Compound; Symmetry; System; Functional; Remark; E_vac − E_VBM [eV]; expt.
AlSe; C2/m; 2D form, 4 layers; PBEsol+D3(BJ); -; 4.88; -
(1 0 0) PbFCl-type OSZr surface; -; 7.2 Å film; HSE06@PBE; -; 6.42; -
GeS; -; Pb substituting for Ge in a sheet, 1 in 16; HSE06@PBE; doubtful; 5.52; -
Sr2PdO3; Immm; (010) surface, 7.9 Å film; GGA-PBEsol; -; 3.37; -
(0001) A-type O3Sc2 surface; -; 16.6 Å film; GGA-PBEsol; -; 6.94; -
MoS3TeW; -; 2D form; GGA-PBE; doubtful; 5.91; -
(1 1 0) zinc-blende OZn surface; -; 4.8 Å film; GGA-PBEsol; -; 5.89; OZn (P63mc): ionisation energy 7.3 eV (n-type, photoelectric emission)
(11-20) Al3As5Ga2 surface; R3m; 8.1 Å film; GGA-PBE; -; 5.19; -
(11-20) Ba2CLi2S surface; P-6m2; 8.3 Å film; PBE0@PBE; -; 2.93; -
Sb2SnTe4; R-3m; 2D form, 1 layer; GGA-PBE; -; 4.88; -
SrZrO3; Pnma; (001) surface, 11.5 Å film; GGA-PBE; -; 5.43; -
MoTe4W; Pmmn; 2D form, 1 layer; rev-vdW-DF2; -; 5.00; -